{"compound": "BaAgAlF6", "space_group": "P312", "system": "at 3 gigapascals", "method": "HSE06 hybrid DFT", "calculated E_gap [eV]": 5.11}